When P2O5 (amorphous) is measured, the density is 2.37 g/cm³. When P4O10 (phase not stated) is measured, the cohesive energy is 1612.8 kcal/mol (298 K, crystalline, thermochemical). According to DFT-r2SCAN, tetragonal P2O5 (space group I-4, no. 82) has a ρ_calc of 2.50 g/cm3, a decomposition energy ΔEd (compound minus competing phases) of 51 meV/atom and a cohesive energy per atom of 5.04 eV atom⁻¹.
As measured, Co2FeAl (Fm-3m) has a saturation moment per atom of 1.3 μB (Heusler, polycrystal, 4.2 K, SQUID magnetometry). According to DFT-r2SCAN, Co2FeAl (space group Fm-3m) has a total magnetic moment per atom of 1.3 μB per atom.
According to r2SCAN+rVV10, Sc2SnO5 (space group P-1) has an enthalpy of formation of -3.1 eV atom⁻¹.
At the DFT-HSE06 level, hexagonal RbB4CN3 (space group P-6m2, no. 187) shows a calculated band gap of 1.7 eV.
In experiments on TmFeO3 (Pnma), the density is 8.15 g/cm³ (orthorhombic perovskite). At the r2SCAN+U level, orthorhombic TmFeO3 shows a ρ_calc of 8.27 g/cm3 and a decomposition energy ΔEd (compound minus competing phases) of -24 meV/atom.
At the r2SCAN+rVV10 level, trigonal TiCoNi2Sb4 (space group P3m1, no. 156) shows a ρ_calc of 8.02 g/cm3, a decomposition energy ΔEd (compound minus competing phases) of 53 meV/atom, a cohesive energy per atom of 4.21 eV atom⁻¹ and a N(EF) of 0.40 per eV per atom.
At the DFT-r2SCAN level, orthorhombic WGa (space group Cmce, no. 64) shows a ρ_calc of 12.30 g/cm3, a decomposition energy ΔEd (compound minus competing phases) of 85 meV/atom, a cohesive energy per atom of 5.37 eV atom⁻¹ and a N(EF) of 0.29 per eV per atom.
According to DFT-r2SCAN, rhombohedral GeTcO3 (space group R-3, no. 148) has a site magnetic moment (max.) of 1.35 μB, a magnetisation μ0M of 0.00 T and a ferromagnetic stabilization energy relative to the lowest competing magnetic order of -161 meV per magnetic atom.